Relaxed structures from a DFT study of Ta on Ga's site in Ga3AlP4 (P-43m)

They can include metastable forms and reference structures, such as a clean host or a free molecule. Learned potentials proposed many of the starting structures, and made any amorphous part.

A periodic cell (Al6Ga17P24Ta, net moment 2 μB), relaxed in HSE06 with forces of up to 0.11 eV/Å left:
48
Lattice="-5.4595 -5.4595 5.4595 -5.4595 5.4595 5.4595 -5.4595 0 -10.9189" pbc="T T T"
P -6.821 -1.364 -9.551
P -6.861 1.323 -6.79
Ga -8.164 -2.729 -5.473
Al -5.457 -0.017 -5.445
Ga -8.21 2.731 -5.446
P -9.518 -4.132 -4.125
P -6.816 -1.375 -4.08
P -9.557 1.363 -4.085
Ta -10.921 -2.723 -2.725
Ga -5.454 -2.728 -2.709
Ga -8.162 0.019 -2.73
Ga -2.726 -0.002 -2.73
Ga -10.916 2.731 -2.73
P -4.086 -1.362 -1.354
P -12.275 1.364 -1.375
P -6.804 1.378 -1.366
P -9.553 4.097 -1.366
P -9.513 -1.328 -1.325
Ga -8.163 -2.733 0.018
Al -10.915 0.019 0.012
Al -5.455 0.001 -0.001
Ga -8.192 2.727 -0.006
P -9.545 -4.102 1.358
P -12.265 -1.379 1.353
P -6.816 -1.355 1.375
P -9.557 1.378 1.376
P -4.092 1.357 1.36
P -6.827 4.096 1.354
Ga -10.901 -2.731 2.719
Ga -5.472 -2.73 2.74
Ga -13.624 -0.025 2.726
Ga -8.187 0.007 2.73
Ga -2.751 -0.027 2.734
Ga -5.459 2.732 2.708
P -6.827 -4.1 4.102
P -9.56 -1.354 4.084
P -4.109 -1.38 4.109
P -12.281 1.357 4.098
P -6.816 1.379 4.082
P -4.099 4.085 4.082
Ga -8.21 -2.731 5.439
Al -5.459 0.02 5.447
Al -5.459 5.443 5.448
Al -10.919 0.002 5.461
Ga -8.182 2.727 5.464
P -6.861 -1.328 6.784
P -9.568 1.379 6.826
Ga -8.211 0.019 8.189

A periodic cell (Al6Ga17P24Ta, charge -1, net moment 1 μB), relaxed in HSE06:
48
Lattice="-5.4595 -5.4595 5.4595 -5.4595 5.4595 5.4595 -5.4595 0 -10.9189" pbc="T T T"
P -6.824 -1.362 -9.548
Ga -8.2 -0.026 -8.15
P -9.575 -1.385 -6.8
P -6.842 1.343 -6.788
Ga -8.163 -2.741 -5.47
Al -10.919 0.01 -5.454
Al -5.456 -0.012 -5.455
Ga -8.209 2.722 -5.449
P -9.537 -4.108 -4.124
P -6.808 -1.373 -4.09
P -9.557 1.361 -4.079
Ta -10.923 -2.719 -2.725
Ga -5.457 -2.73 -2.715
Ga -8.162 0.009 -2.72
Ga -2.727 0 -2.729
Ga -10.917 2.729 -2.731
P -4.094 -1.359 -1.354
P -12.275 1.36 -1.383
P -6.796 1.385 -1.371
P -9.55 4.098 -1.372
P -9.521 -1.34 -1.336
Ga -8.159 -2.726 0.001
Al -10.914 0.009 -0.007
Al -5.457 0.007 0.006
Ga -8.189 2.732 -0.012
P -9.533 -4.103 1.35
P -12.257 -1.383 1.346
P -6.819 -1.355 1.379
P -4.09 1.347 1.372
P -9.559 1.376 1.368
P -6.821 4.098 1.357
Ga -10.892 -2.73 2.707
Ga -13.635 -0.021 2.691
Ga -8.188 0.013 2.729
Ga -5.455 2.729 2.715
Ga -5.481 -2.729 2.752
P -6.838 -4.101 4.11
P -9.557 -1.354 4.082
P -12.28 1.347 4.088
P -6.815 1.376 4.091
P -4.106 4.087 4.092
Ga -8.213 -2.725 5.456
Al -10.919 0.007 5.456
Ga -8.186 2.731 5.469
Al -5.457 5.45 5.458
P -6.852 -1.339 6.793
P -9.578 1.387 6.83
Ga -8.212 0.01 8.174

A periodic cell (Al6Ga17P24Ta, charge -2), relaxed in HSE06 with forces of up to 0.10 eV/Å left:
48
Lattice="-5.4595 -5.4595 5.4595 -5.4595 5.4595 5.4595 -5.4595 0 -10.9189" pbc="T T T"
P -6.818 -1.351 -9.546
Ga -8.201 -0.017 -8.151
P -9.569 -1.384 -6.799
P -6.86 1.37 -6.798
Ga -8.149 -2.741 -5.477
Al -5.479 0 -5.467
Al -10.929 -0.009 -5.44
Ga -8.221 2.728 -5.444
P -9.524 -4.068 -4.106
P -6.8 -1.377 -4.091
P -9.564 1.353 -4.075
Ta -10.933 -2.717 -2.72
Ga -5.457 -2.731 -2.707
Ga -8.168 -0.003 -2.725
Ga -2.727 0 -2.727
Ga -10.914 2.729 -2.732
P -9.511 -1.368 -1.352
P -12.262 1.351 -1.389
P -6.803 1.387 -1.373
P -9.555 4.108 -1.373
P -4.089 -1.359 -1.346
Ga -8.155 -2.728 0.011
Al -16.351 0.01 0.017
Al -10.897 -0.011 -0.024
Al -5.46 0.01 0.004
Ga -8.198 2.734 -0.012
P -9.535 -4.109 1.349
P -12.263 -1.379 1.342
P -6.81 -1.354 1.386
P -4.096 1.347 1.361
P -9.567 1.372 1.368
P -6.827 4.098 1.353
Ga -10.9 -2.732 2.702
Ga -13.635 -0.011 2.688
Ga -8.189 0.015 2.728
Ga -5.454 2.728 2.711
Ga -5.475 -2.73 2.755
P -6.836 -4.107 4.111
P -9.568 -1.354 4.073
P -12.276 1.345 4.099
P -6.809 1.37 4.092
P -4.115 4.09 4.094
Ga -8.218 -2.727 5.44
Al -10.918 0.009 5.459
Ga -8.175 2.733 5.473
P -6.862 -1.364 6.799
P -9.572 1.387 6.832
Ga -8.201 0.001 8.178

A periodic cell (Al6Ga17P24Ta, charge -2, net moment 4 μB), relaxed in HSE06:
48
Lattice="-5.4595 -5.4595 5.4595 -5.4595 5.4595 5.4595 -5.4595 0 -10.9189" pbc="T T T"
P -6.823 -1.349 -9.542
P -9.563 -1.399 -6.797
P -6.905 1.322 -6.758
Ga -8.149 -2.762 -5.476
Al -5.467 0.01 -5.459
Al -10.909 -5.442 -5.449
Al -10.929 -0.023 -5.444
Ga -8.226 2.705 -5.443
P -9.486 -4.114 -4.146
P -6.81 -1.384 -4.094
P -9.57 1.337 -4.071
Ta -10.931 -2.762 -2.718
Ga -5.459 -2.728 -2.712
Ga -8.17 -0.014 -2.716
Ga -2.729 0.001 -2.73
Ga -10.915 2.716 -2.731
P -6.824 -4.098 -1.357
P -12.256 1.335 -1.392
P -6.803 1.396 -1.375
P -9.553 4.112 -1.374
P -9.491 -1.359 -1.321
P -4.095 -1.352 -1.35
Ga -8.161 -2.714 0.02
Al -10.895 -0.02 -0.012
Al -5.464 0.018 0.004
Ga -8.193 2.746 -0.015
P -12.272 -1.389 1.339
P -9.539 -4.098 1.354
P -6.803 -1.337 1.398
P -9.56 1.386 1.363
P -4.09 1.361 1.358
P -6.82 4.11 1.35
Ga -10.902 -2.718 2.705
Ga -13.625 -0.005 2.701
Ga -8.182 0.038 2.731
Ga -5.454 2.735 2.711
Ga -5.471 -2.725 2.753
Ga -2.759 -0.012 2.757
P -6.836 -4.099 4.104
P -9.569 -1.334 4.061
P -6.803 1.387 4.097
P -4.108 4.084 4.096
Ga -8.214 -2.715 5.437
Al -10.912 0.017 5.453
Ga -8.175 2.743 5.47
P -6.879 -1.359 6.772
P -9.567 1.391 6.83
Ga -8.201 -0.012 8.17

A periodic cell (Al6Ga17P24Ta, charge -2, net moment 4 μB), relaxed in HSE06:
48
Lattice="-5.4595 -5.4595 5.4595 -5.4595 5.4595 5.4595 -5.4595 0 -10.9189" pbc="T T T"
P -6.819 -1.361 -9.552
Ga -8.207 -0.031 -8.164
P -6.896 1.314 -6.733
Ga -8.163 -2.736 -5.482
Al -10.921 -0.005 -5.442
Al -5.459 -0.02 -5.44
Ga -8.216 2.737 -5.438
P -9.511 -4.102 -4.155
P -6.817 -1.386 -4.084
P -9.566 1.36 -4.075
Ta -10.941 -2.798 -2.698
Ga -8.178 -0.002 -2.72
Ga -2.727 0.005 -2.731
Ga -10.918 2.719 -2.728
P -4.097 -1.347 -1.357
P -12.266 1.353 -1.385
P -6.798 1.389 -1.375
P -9.554 4.101 -1.367
P -9.526 -1.354 -1.349
Ga -8.168 -2.716 -0.001
Al -10.9 -0.003 -0.021
Al -5.456 0.021 0.003
Ga -8.184 2.741 -0.012
P -12.256 -1.373 1.345
P -9.54 -4.099 1.351
P -6.816 -1.339 1.374
P -9.555 1.38 1.363
P -4.085 1.355 1.37
P -6.816 4.111 1.356
Ga -10.893 -2.721 2.71
Ga -5.48 -2.725 2.745
Ga -13.64 -0.016 2.693
Ga -8.184 0.027 2.729
Ga -10.914 2.727 2.745
Ga -5.457 2.732 2.715
P -6.833 -4.1 4.107
P -4.119 -1.385 4.114
P -9.557 -1.339 4.084
P -12.287 1.352 4.09
P -6.81 1.381 4.094
P -4.098 4.087 4.088
Ga -8.201 -2.712 5.456
Al -10.918 0.019 5.454
Ga -8.186 2.741 5.463
P -6.829 -1.357 6.799
P -9.571 1.388 6.829
Ga -8.191 -0.003 8.164
Al -10.91 -0.007 10.911

A periodic cell (Al6Ga17P24Ta, charge -1, net moment 3 μB), relaxed in HSE06 with forces of up to 0.10 eV/Å left:
48
Lattice="-5.4595 -5.4595 5.4595 -5.4595 5.4595 5.4595 -5.4595 0 -10.9189" pbc="T T T"
P -6.816 -1.353 -9.555
P -6.916 1.299 -6.732
Ga -8.162 -2.729 -5.482
Al -10.922 -0.004 -5.446
Al -5.47 -0.019 -5.434
Ga -8.216 2.744 -5.432
P -9.496 -4.112 -4.152
P -6.824 -1.384 -4.074
P -9.568 1.364 -4.077
Ta -10.949 -2.813 -2.698
Ga -5.459 -2.734 -2.71
Ga -8.183 0.004 -2.72
Ga -2.727 0.005 -2.731
Ga -10.916 2.729 -2.728
P -4.09 -1.357 -1.355
P -9.531 -1.349 -1.358
P -12.261 1.359 -1.383
P -6.801 1.386 -1.373
P -9.556 4.109 -1.364
Ga -8.182 -2.711 0.003
Al -16.359 -0.006 -0.013
Al -10.899 -0.003 -0.017
Al -5.455 0.016 0
Ga -8.189 2.734 -0.012
P -9.546 -4.099 1.354
P -12.258 -1.372 1.351
P -6.818 -1.347 1.37
P -9.558 1.381 1.368
P -4.083 1.362 1.361
P -6.822 4.104 1.351
Ga -10.897 -2.724 2.718
Ga -5.476 -2.729 2.737
Ga -13.633 -0.015 2.709
Ga -8.181 0.027 2.728
Ga -2.757 -0.034 2.741
Ga -5.455 2.734 2.709
P -6.829 -4.099 4.103
P -4.118 -1.386 4.11
P -9.551 -1.345 4.083
P -12.288 1.358 4.101
P -6.804 1.382 4.088
P -4.092 4.088 4.078
Ga -8.191 -2.708 5.451
Al -10.915 0.014 5.456
Ga -8.179 2.734 5.463
P -6.831 -1.347 6.804
P -9.566 1.384 6.827
Ga -8.186 0.003 8.171

A periodic cell (Al6Ga17P24Ta, charge +2), relaxed in DD-RSH-CAM:
48
Lattice="-5.4595 -5.4595 5.4595 -5.4595 5.4595 5.4595 -5.4595 0 -10.9189" pbc="T T T"
P -6.833 1.349 -6.814
Ga -8.145 -2.674 -5.5
Al -5.405 -0.015 -5.437
Ga -8.229 2.785 -5.42
P -9.549 -4.104 -4.099
P -6.801 -1.359 -4.1
P -9.558 1.362 -4.099
P -4.094 1.364 -4.082
Ga -8.133 0.044 -2.776
Ta -10.92 -2.71 -2.723
Ga -2.727 -0.017 -2.73
Ga -10.916 2.74 -2.731
Ga -5.453 2.726 -2.715
P -4.09 -1.366 -1.36
P -12.275 1.366 -1.36
P -6.811 1.359 -1.351
P -9.553 4.083 -1.355
P -9.53 -1.339 -1.34
Ga -8.138 -2.782 0.045
Al -10.944 0.034 0.035
Al -5.453 -0.013 -0.009
Al -0.051 -0.014 -0.022
Ga -8.18 2.719 0.008
P -12.269 -1.361 1.37
P -6.813 -1.353 1.359
P -9.542 1.355 1.365
P -4.117 1.364 1.363
P -6.824 4.093 1.359
Ga -5.46 -2.734 2.715
Ga -8.186 -0.014 2.73
Ga -2.765 -0.038 2.668
Ga -10.892 2.729 2.729
Ga -5.48 2.728 2.728
Ga -13.609 -0.036 2.792
P -6.82 -4.095 4.082
P -9.56 -1.352 4.1
P -4.105 -1.362 4.093
P -12.256 1.365 4.096
P -6.829 1.355 4.094
P -4.116 4.101 4.101
Ga -8.236 -2.782 5.412
Al -5.43 0.033 5.426
Ga -8.193 2.718 5.449
Al -10.922 -0.012 5.468
P -6.843 -1.343 6.802
P -9.562 1.359 6.81
P -6.821 4.082 6.814
Ga -8.241 0.045 8.235

A periodic cell (Al6Ga17P24Ta, charge +1, net moment 1 μB), relaxed in DD-RSH-CAM:
48
Lattice="-5.4595 -5.4595 5.4595 -5.4595 5.4595 5.4595 -5.4595 0 -10.9189" pbc="T T T"
P -6.852 1.319 -6.82
Ga -8.155 -2.705 -5.486
Al -5.416 -0.014 -5.455
Ga -8.207 2.753 -5.441
P -9.513 -4.136 -4.1
P -6.798 -1.361 -4.108
P -9.553 1.36 -4.102
Ga -8.128 0.041 -2.763
Ta -10.912 -2.723 -2.728
Ga -2.72 -0.017 -2.735
Ga -10.912 2.733 -2.734
P -4.088 -1.368 -1.366
P -9.496 -1.326 -1.363
P -12.27 1.361 -1.364
P -6.791 1.371 -1.363
P -9.542 4.083 -1.364
Ga -8.146 -2.765 0.015
Al -10.92 0.014 0.009
Al -5.448 -0.008 -0.011
Al -0.026 -0.012 -0.01
Ga -8.173 2.721 -0.001
P -9.54 -4.103 1.36
P -12.248 -1.379 1.352
P -6.814 -1.355 1.352
P -9.539 1.355 1.357
P -4.104 1.351 1.363
P -6.811 4.09 1.359
Ga -10.889 -2.734 2.729
Ga -5.474 -2.735 2.721
Ga -13.601 -0.044 2.749
Ga -8.18 -0.009 2.726
Ga -2.76 -0.047 2.704
Ga -10.896 2.725 2.721
Ga -5.46 2.725 2.729
P -6.822 -4.103 4.092
P -9.548 -1.356 4.098
P -4.116 -1.381 4.102
P -12.254 1.353 4.087
P -6.819 1.355 4.093
P -4.105 4.101 4.101
Ga -8.214 -2.763 5.435
Al -5.442 0.014 5.443
Al -10.914 -0.008 5.463
Ga -8.187 2.719 5.45
P -6.864 -1.328 6.816
P -9.571 1.373 6.814
P -6.82 4.083 6.815
Ga -8.233 0.042 8.211

A periodic cell (Al6Ga17P24Ta, net moment 2 μB), relaxed in DD-RSH-CAM with forces of up to 0.17 eV/Å left:
48
Lattice="-5.4595 -5.4595 5.4595 -5.4595 5.4595 5.4595 -5.4595 0 -10.9189" pbc="T T T"
P -6.818 -1.361 -9.553
P -6.851 1.323 -6.79
Ga -8.167 -2.73 -5.471
Al -5.457 -0.017 -5.445
Ga -8.207 2.73 -5.448
P -9.529 -4.131 -4.124
P -6.814 -1.373 -4.083
P -9.559 1.36 -4.089
P -4.088 1.355 -4.105
Ta -10.92 -2.722 -2.725
Ga -5.455 -2.728 -2.708
Ga -8.165 0.017 -2.73
Ga -2.726 -0.002 -2.73
Ga -10.916 2.731 -2.73
P -4.089 -1.359 -1.351
P -12.273 1.362 -1.371
P -6.802 1.374 -1.364
P -9.556 4.1 -1.364
P -9.523 -1.328 -1.326
Ga -8.167 -2.732 0.015
Al -10.915 0.02 0.012
Al -5.455 0.001 -0.001
Ga -8.192 2.726 -0.007
P -12.263 -1.375 1.351
P -6.814 -1.353 1.371
P -9.56 1.376 1.374
P -4.093 1.354 1.358
P -6.825 4.099 1.351
Ga -10.902 -2.73 2.719
Ga -5.471 -2.73 2.739
Ga -13.627 -0.023 2.724
Ga -8.187 0.006 2.73
Ga -2.748 -0.025 2.735
Ga -5.458 2.732 2.708
P -6.824 -4.103 4.105
P -9.562 -1.352 4.088
P -4.111 -1.377 4.111
P -12.279 1.354 4.101
P -6.814 1.376 4.085
P -4.101 4.088 4.084
Ga -8.207 -2.73 5.442
Al -5.458 0.02 5.447
Al -5.459 5.443 5.448
Al -10.92 0.002 5.461
Ga -8.182 2.727 5.465
P -6.851 -1.328 6.786
P -9.57 1.375 6.824
Ga -8.208 0.016 8.189

A periodic cell (Al6Ga17P24Ta, charge -1, net moment 1 μB), relaxed in DD-RSH-CAM:
48
Lattice="-5.4595 -5.4595 5.4595 -5.4595 5.4595 5.4595 -5.4595 0 -10.9189" pbc="T T T"
P -6.82 -1.36 -9.553
Ga -8.196 -0.026 -8.153
P -6.837 1.339 -6.783
Ga -8.166 -2.74 -5.472
Al -5.454 -0.015 -5.451
Ga -8.206 2.724 -5.449
P -9.545 -4.108 -4.128
P -6.809 -1.374 -4.093
P -9.56 1.359 -4.084
Ta -10.924 -2.72 -2.721
Ga -5.457 -2.73 -2.715
Ga -8.165 0.008 -2.724
Ga -2.727 0 -2.729
Ga -10.917 2.728 -2.731
P -4.097 -1.355 -1.353
P -12.272 1.357 -1.378
P -6.797 1.378 -1.368
P -9.554 4.099 -1.368
P -9.525 -1.338 -1.33
Ga -8.159 -2.73 0.002
Al -10.913 0.013 -0.002
Al -5.455 0.007 0.005
Ga -8.188 2.733 -0.011
P -9.538 -4.104 1.349
P -12.254 -1.378 1.345
P -6.816 -1.349 1.374
P -4.09 1.344 1.37
P -9.559 1.376 1.367
P -6.818 4.103 1.355
Ga -10.894 -2.729 2.711
Ga -5.479 -2.728 2.749
Ga -13.64 -0.021 2.692
Ga -8.188 0.011 2.73
Ga -5.456 2.729 2.714
P -6.832 -4.103 4.111
P -4.119 -1.38 4.12
P -9.56 -1.349 4.089
P -12.281 1.343 4.088
P -6.815 1.376 4.092
P -4.106 4.088 4.093
Ga -8.211 -2.728 5.454
Al -10.921 0.008 5.456
Al -5.46 0.014 5.46
Ga -8.187 2.733 5.468
Al -5.458 5.448 5.454
P -6.845 -1.339 6.788
P -9.579 1.381 6.827
Ga -8.208 0.008 8.176

A periodic cell (Al6Ga17P24Ta, charge -2), relaxed in DD-RSH-CAM with forces of up to 0.14 eV/Å left:
48
Lattice="-5.4595 -5.4595 5.4595 -5.4595 5.4595 5.4595 -5.4595 0 -10.9189" pbc="T T T"
P -6.815 -1.347 -9.548
Ga -8.198 -0.015 -8.149
P -9.572 -1.38 -6.797
P -6.852 1.372 -6.796
Ga -8.15 -2.741 -5.478
Al -5.479 0 -5.467
Al -10.929 -0.008 -5.441
Ga -8.22 2.728 -5.443
P -9.533 -4.063 -4.107
P -6.798 -1.376 -4.094
P -4.079 1.348 -4.113
P -9.568 1.35 -4.079
Ta -10.935 -2.718 -2.717
Ga -5.457 -2.731 -2.706
Ga -8.171 -0.005 -2.727
Ga -2.728 -0.001 -2.727
Ga -10.914 2.73 -2.732
P -9.519 -1.369 -1.353
P -12.258 1.348 -1.386
P -6.802 1.381 -1.371
P -9.557 4.112 -1.371
P -4.092 -1.357 -1.343
Ga -8.157 -2.728 0.01
Al -16.35 0.01 0.017
Al -10.895 -0.01 -0.024
Al -5.459 0.01 0.004
Ga -8.199 2.734 -0.014
P -12.259 -1.375 1.34
P -6.808 -1.352 1.382
P -4.096 1.345 1.359
P -9.569 1.37 1.365
P -6.825 4.1 1.351
Ga -10.9 -2.732 2.703
Ga -13.639 -0.008 2.685
Ga -8.189 0.014 2.728
Ga -5.454 2.728 2.711
Ga -5.474 -2.731 2.754
P -6.832 -4.11 4.113
P -9.571 -1.352 4.078
P -12.276 1.342 4.101
P -6.807 1.369 4.094
P -4.117 4.092 4.097
Ga -8.215 -2.727 5.44
Al -10.919 0.009 5.459
Ga -8.175 2.734 5.474
P -6.853 -1.365 6.799
P -9.573 1.381 6.83
Ga -8.198 -0.002 8.18

A periodic cell (Al6Ga17P24Ta, charge -2, net moment 4 μB), relaxed in DD-RSH-CAM:
48
Lattice="-5.4595 -5.4595 5.4595 -5.4595 5.4595 5.4595 -5.4595 0 -10.9189" pbc="T T T"
P -6.819 -1.345 -9.546
P -9.564 -1.391 -6.795
P -6.895 1.321 -6.756
Al -10.91 -5.445 -5.453
Ga -8.15 -2.759 -5.477
Al -5.465 0.008 -5.456
Al -10.929 -0.019 -5.448
Ga -8.225 2.707 -5.443
P -9.493 -4.116 -4.15
P -6.808 -1.38 -4.097
P -9.573 1.334 -4.076
Ta -10.93 -2.763 -2.719
Ga -5.459 -2.728 -2.713
Ga -8.173 -0.015 -2.718
Ga -2.729 -0.001 -2.73
Ga -10.915 2.716 -2.731
P -12.254 1.333 -1.386
P -6.802 1.389 -1.372
P -9.558 4.115 -1.37
P -9.501 -1.356 -1.319
P -4.098 -1.35 -1.347
Ga -8.162 -2.715 0.019
Al -10.897 -0.017 -0.009
Al -5.464 0.016 0.003
Ga -8.193 2.745 -0.016
P -12.271 -1.383 1.337
P -6.817 4.112 1.347
P -9.543 -4.101 1.352
P -6.801 -1.335 1.392
P -9.562 1.382 1.36
P -4.094 1.358 1.354
Ga -10.903 -2.718 2.707
Ga -13.627 -0.004 2.704
Ga -8.182 0.035 2.731
Ga -5.454 2.735 2.712
Ga -5.47 -2.725 2.751
Ga -2.755 -0.009 2.754
P -6.831 -4.103 4.106
P -9.572 -1.332 4.069
P -12.28 1.358 4.106
P -6.802 1.383 4.1
P -4.11 4.087 4.099
Ga -8.212 -2.717 5.438
Al -10.912 0.016 5.455
Ga -8.176 2.743 5.471
P -6.869 -1.357 6.771
P -9.569 1.386 6.826
Ga -8.198 -0.012 8.172

A periodic cell (Al6Ga17P24Ta, charge -2, net moment 2 μB), relaxed in DD-RSH-CAM:
48
Lattice="-5.4595 -5.4595 5.4595 -5.4595 5.4595 5.4595 -5.4595 0 -10.9189" pbc="T T T"
P -6.816 -1.358 -9.555
Ga -8.205 -0.03 -8.166
P -6.888 1.31 -6.731
Ga -8.166 -2.735 -5.481
Al -10.921 -0.001 -5.448
Al -5.457 -0.021 -5.436
Ga -8.212 2.737 -5.439
P -9.519 -4.105 -4.157
P -6.816 -1.385 -4.085
P -9.568 1.359 -4.081
Ta -10.942 -2.796 -2.697
Ga -8.182 -0.003 -2.723
Ga -2.727 0.004 -2.731
Ga -10.918 2.719 -2.728
P -4.1 -1.344 -1.354
P -12.264 1.351 -1.378
P -6.799 1.382 -1.373
P -9.557 4.103 -1.365
P -9.532 -1.351 -1.345
Ga -8.171 -2.716 -0.001
Al -10.9 0 -0.015
Al -5.455 0.02 0.003
Ga -8.184 2.741 -0.013
P -12.255 -1.369 1.344
P -9.544 -4.1 1.351
P -6.813 -1.337 1.37
P -9.555 1.379 1.362
P -4.086 1.353 1.367
P -6.814 4.114 1.354
Ga -10.896 -2.72 2.713
Ga -5.478 -2.725 2.742
Ga -13.643 -0.014 2.695
Ga -8.184 0.025 2.729
Ga -10.913 2.726 2.746
Ga -5.457 2.732 2.714
P -6.83 -4.101 4.107
P -4.12 -1.381 4.115
P -9.56 -1.335 4.089
P -12.286 1.349 4.092
P -6.81 1.38 4.096
P -4.099 4.088 4.089
Al -5.453 5.452 5.448
Ga -8.198 -2.713 5.455
Al -10.919 0.019 5.455
Ga -8.186 2.742 5.463
P -6.823 -1.355 6.795
P -9.569 1.381 6.826
Ga -8.187 -0.005 8.168

A periodic cell (Al6Ga17P24Ta, charge -1, net moment 3 μB), relaxed in DD-RSH-CAM with forces of up to 0.15 eV/Å left:
48
Lattice="-5.4595 -5.4595 5.4595 -5.4595 5.4595 5.4595 -5.4595 0 -10.9189" pbc="T T T"
P -6.815 -1.35 -9.557
P -6.903 1.3 -6.732
Ga -8.165 -2.727 -5.48
Al -10.92 -0.002 -5.447
Al -5.468 -0.02 -5.433
Ga -8.212 2.745 -5.435
P -9.507 -4.113 -4.154
P -6.821 -1.382 -4.075
P -9.57 1.364 -4.083
Ta -10.948 -2.81 -2.698
Ga -5.458 -2.735 -2.708
Ga -8.189 0.001 -2.723
Ga -2.727 0.005 -2.731
Ga -10.916 2.73 -2.727
P -4.092 -1.355 -1.352
P -9.542 -1.349 -1.356
P -12.26 1.359 -1.377
P -6.801 1.379 -1.373
P -9.558 4.112 -1.361
Ga -8.184 -2.712 0.001
Al -16.361 -0.007 -0.014
Al -10.9 -0.001 -0.015
Al -5.454 0.017 -0.001
Ga -8.188 2.733 -0.013
P -6.819 4.107 1.347
P -9.549 -4.101 1.352
P -12.256 -1.368 1.35
P -6.816 -1.344 1.365
P -9.56 1.378 1.365
P -4.084 1.359 1.358
Ga -10.897 -2.724 2.72
Ga -5.476 -2.729 2.735
Ga -13.636 -0.014 2.708
Ga -8.181 0.027 2.728
Ga -2.753 -0.032 2.743
Ga -5.455 2.734 2.708
P -6.826 -4.101 4.106
P -4.121 -1.382 4.111
P -9.553 -1.342 4.087
P -12.287 1.355 4.103
P -6.802 1.38 4.091
P -4.095 4.09 4.08
Ga -8.189 -2.708 5.453
Al -10.915 0.015 5.457
Ga -8.179 2.733 5.463
P -6.821 -1.348 6.804
P -9.565 1.378 6.826
Ga -8.181 0 8.173
